[scalar-relativistic r2SCAN] neutral Si atom interacting with a neutral Pd atom in vacuum, lowest electronic state found, spin-unrestricted: mean-square total spin ⟨S²⟩ at a distance of 1.8 Å = 0.00, mean-square total spin ⟨S²⟩ at a distance of 2 Å = 0.00
[scalar-relativistic r2SCAN] neutral Ga atom interacting with a neutral Ru atom in vacuum, lowest electronic state found, spin-unrestricted: mean-square total spin ⟨S²⟩ at a distance of 0.7 Å = 0.75, mean-square total spin ⟨S²⟩ at a distance of 0.8 Å = 0.75, mean-square total spin ⟨S²⟩ at a distance of 0.9 Å = 0.76, mean-square total spin ⟨S²⟩ at a distance of 1 Å = 0.76, mean-square total spin ⟨S²⟩ at a distance of 1.1 Å = 0.76, mean-square total spin ⟨S²⟩ at a distance of 1.2 Å = 0.75
[scalar-relativistic r2SCAN] neutral In atom interacting with a neutral Sb atom in vacuum, lowest electronic state found, spin-unrestricted: mean-square total spin ⟨S²⟩ at a distance of 2.4 Å = 2.01, mean-square total spin ⟨S²⟩ at a distance of 2.6 Å = 2.02
[scalar-relativistic r2SCAN] neutral He atom interacting with a neutral Rh atom in vacuum, lowest electronic state found, spin-unrestricted: mean-square total spin ⟨S²⟩ at a distance of 2.2 Å = 3.75, mean-square total spin ⟨S²⟩ at a distance of 2.4 Å = 3.75, mean-square total spin ⟨S²⟩ at a distance of 2.6 Å = 3.75, mean-square total spin ⟨S²⟩ at a distance of 2.8 Å = 3.75
[scalar-relativistic r2SCAN] neutral Li atom interacting with a neutral Ga atom in vacuum, lowest electronic state found, spin-unrestricted: mean-square total spin ⟨S²⟩ at a distance of 0.07 Å = 2.01, mean-square total spin ⟨S²⟩ at a distance of 0.1 Å = 2.01, mean-square total spin ⟨S²⟩ at a distance of 0.125 Å = 2.01, mean-square total spin ⟨S²⟩ at a distance of 0.15 Å = 2.01, mean-square total spin ⟨S²⟩ at a distance of 0.2 Å = 2.01, mean-square total spin ⟨S²⟩ at a distance of 0.25 Å = 2.01
[scalar-relativistic r2SCAN] an isolated pair of neutral Ba and Pt atoms, lowest electronic state found, spin-unrestricted: mean-square total spin ⟨S²⟩ at a distance of 1.5 Å = 0.00, mean-square total spin ⟨S²⟩ at a distance of 1.6 Å = 0.00, mean-square total spin ⟨S²⟩ at a distance of 1.8 Å = 0.00, mean-square total spin ⟨S²⟩ at a distance of 2 Å = 0.00, mean-square total spin ⟨S²⟩ at a distance of 2.2 Å = 0.00
[scalar-relativistic r2SCAN] neutral Al atom interacting with a neutral Pd atom in vacuum, lowest electronic state found, spin-unrestricted: mean-square total spin ⟨S²⟩ at a distance of 1.8 Å = 0.76, mean-square total spin ⟨S²⟩ at a distance of 2 Å = 0.76
[scalar-relativistic r2SCAN] neutral Re atom interacting with a neutral Pb atom in vacuum, lowest electronic state found, spin-unrestricted: mean-square total spin ⟨S²⟩ at a distance of 1.6 Å = 1.03, mean-square total spin ⟨S²⟩ at a distance of 1.8 Å = 3.82, mean-square total spin ⟨S²⟩ at a distance of 2 Å = 3.85, mean-square total spin ⟨S²⟩ at a distance of 2.2 Å = 4.03, mean-square total spin ⟨S²⟩ at a distance of 2.4 Å = 4.38
[scalar-relativistic r2SCAN] neutral V atom interacting with a neutral Cd atom in vacuum, lowest electronic state found, spin-unrestricted: mean-square total spin ⟨S²⟩ at a distance of 0.25 Å = 1.21, mean-square total spin ⟨S²⟩ at a distance of 0.3 Å = 0.75, mean-square total spin ⟨S²⟩ at a distance of 0.35 Å = 3.75, mean-square total spin ⟨S²⟩ at a distance of 0.4 Å = 3.75, mean-square total spin ⟨S²⟩ at a distance of 0.45 Å = 3.76, mean-square total spin ⟨S²⟩ at a distance of 0.5 Å = 3.76
[scalar-relativistic r2SCAN] neutral Fe atom interacting with a neutral Ta atom in vacuum, lowest electronic state found, spin-unrestricted: mean-square total spin ⟨S²⟩ at a distance of 0.3 Å = 8.76, mean-square total spin ⟨S²⟩ at a distance of 0.35 Å = 8.76, mean-square total spin ⟨S²⟩ at a distance of 0.4 Å = 8.77, mean-square total spin ⟨S²⟩ at a distance of 0.45 Å = 3.78, mean-square total spin ⟨S²⟩ at a distance of 0.5 Å = 3.76, mean-square total spin ⟨S²⟩ at a distance of 0.6 Å = 3.75
[scalar-relativistic r2SCAN] an isolated pair of neutral Xe and La atoms, lowest electronic state found, spin-unrestricted: mean-square total spin ⟨S²⟩ at a distance of 3.75 Å = 3.75
[scalar-relativistic r2SCAN] an isolated pair of neutral Mn and Ru atoms, lowest electronic state found, spin-unrestricted: mean-square total spin ⟨S²⟩ at a distance of 1.2 Å = 3.76, mean-square total spin ⟨S²⟩ at a distance of 1.3 Å = 3.77, mean-square total spin ⟨S²⟩ at a distance of 1.4 Å = 0.83, mean-square total spin ⟨S²⟩ at a distance of 1.5 Å = 0.80, mean-square total spin ⟨S²⟩ at a distance of 1.6 Å = 3.89, mean-square total spin ⟨S²⟩ at a distance of 1.8 Å = 4.99
[scalar-relativistic r2SCAN] neutral Mg atom interacting with a neutral Bi atom in vacuum, lowest electronic state found, spin-unrestricted: mean-square total spin ⟨S²⟩ at a distance of 0.25 Å = 0.75, mean-square total spin ⟨S²⟩ at a distance of 0.3 Å = 0.75, mean-square total spin ⟨S²⟩ at a distance of 0.35 Å = 0.75, mean-square total spin ⟨S²⟩ at a distance of 0.4 Å = 0.75, mean-square total spin ⟨S²⟩ at a distance of 0.45 Å = 0.75, mean-square total spin ⟨S²⟩ at a distance of 0.5 Å = 0.75
[scalar-relativistic r2SCAN] neutral Zn atom interacting with a neutral Se atom in vacuum, lowest electronic state found, spin-unrestricted: mean-square total spin ⟨S²⟩ at a distance of 2 Å = 0.00, mean-square total spin ⟨S²⟩ at a distance of 2.2 Å = 0.00
[scalar-relativistic r2SCAN] neutral Ne atom interacting with a neutral Au atom in vacuum, lowest electronic state found, spin-unrestricted: mean-square total spin ⟨S²⟩ at a distance of 0.25 Å = 0.75, mean-square total spin ⟨S²⟩ at a distance of 0.3 Å = 0.76, mean-square total spin ⟨S²⟩ at a distance of 0.35 Å = 0.76, mean-square total spin ⟨S²⟩ at a distance of 0.4 Å = 0.75, mean-square total spin ⟨S²⟩ at a distance of 0.45 Å = 0.76, mean-square total spin ⟨S²⟩ at a distance of 0.5 Å = 0.76
[scalar-relativistic r2SCAN] neutral V atom interacting with a neutral Re atom in vacuum, lowest electronic state found, spin-unrestricted: mean-square total spin ⟨S²⟩ at a distance of 0.3 Å = 2.01, mean-square total spin ⟨S²⟩ at a distance of 0.35 Å = 6.01, mean-square total spin ⟨S²⟩ at a distance of 0.4 Å = 2.01, mean-square total spin ⟨S²⟩ at a distance of 0.45 Å = 2.01, mean-square total spin ⟨S²⟩ at a distance of 0.5 Å = 2.01, mean-square total spin ⟨S²⟩ at a distance of 0.6 Å = 2.01